DFT results

Formula & Functional & Remark & Result \\
\hline
K0.5Ag0.5SbO3–KTaO3 heterointerface (substrate: SrTiO3(001)) & a dielectric-dependent hybrid with spin–orbit coupling & this method failed a lab check: barrier for electrons & electron barrier from the first layer into the second 1.99 eV \\
cubic Ar(100) on a tetragonal ZnGeAs2(100) substrate & r2SCAN+rVV10 & - & work of separation 0.0789 J/m²; shortest distance across 3.40 Å; interface dipole -0.195 eV \\
cubic NiAl(111) on a eulytine-type Bi4Ge3O12(110) substrate & r2SCAN+rVV10 & - & shortest distance across 1.74 Å; interface dipole 0.167 eV \\
Ag/BAs(110) interface & r2SCAN with HSE06 band edges & this method failed a lab check: a barrier's change between two contacts on one III–V crystal; this method failed a lab check: a barrier's change between two nitrides or other such compounds on Si or Ge & electron barrier 1.42 eV; hole barrier 0.341 eV \\
P6/mmm TaB2(0001) on P-6m2 InSe(0001) & r2SCAN+rVV10 & - & shortest distance across 2.51 Å; interface dipole -0.139 eV \\
PtGe on Si(111) & r2SCAN with HSE06 band edges & - & electron barrier 0.656 eV; hole barrier 0.463 eV \\
I4/m Ti4O5(001) on P4/nmm LaCuOS(001) & r2SCAN+rVV10 & this method failed a lab check: work of separation & work of separation 1.43 J/m² \\
P63/mmc PtSn(10-11) on F-43m GaN(100) & r2SCAN+rVV10 & - & shortest distance across 2.06 Å \\
B1 MgO(100) on a tetragonal AgLaOS(001) substrate, fit 2 & r2SCAN+rVV10 & - & shortest distance across 2.38 Å \\
P63/mmc BaNiO3(10-10) on C2/m Ga2O3(100) & r2SCAN+rVV10 & - & work of separation 0.859 J/m²; shortest distance across 2.17 Å; interface dipole -2.18 eV \\
2D heterostructure BN/MoSTe & r2SCAN+rVV10 & - & binding energy 17.2 meV/Å²; spacing 3.73 Å; interface dipole -0.168 eV \\
Mn/a-HfSiO4 interface & r2SCAN meta-GGA & a learned potential made the glass & work function of the parted electrode 4.31 eV; unrelaxed work of separation 1.63 J/m² \\
rhombohedral ZnSnF6(01-12) on a tetragonal MgF2(100) substrate, fit 2 & r2SCAN+rVV10 & - & work of separation 0.608 J/m²; shortest distance across 1.90 Å; interface dipole 0.937 eV \\
B1 ThSe(100) on a half-Heusler NbFeSb(100) substrate & r2SCAN+rVV10 & - & shortest distance across 2.57 Å; interface dipole -0.817 eV \\
amorphous Al0.8Hf0.2O0.97N0.42 on GaN & r2SCAN with hybrid band edges & a learned potential made the glass; this method failed a lab check: barrier for electrons & electron barrier 1.69 eV \\
hexagonal NbSe2(0001)/monoclinic ZrO2(110) interface & r2SCAN+rVV10 with HSE06 band edges & this method failed a lab check: a barrier's change between two metals on one substrate & electron barrier 3.93 eV; hole barrier 1.27 eV \\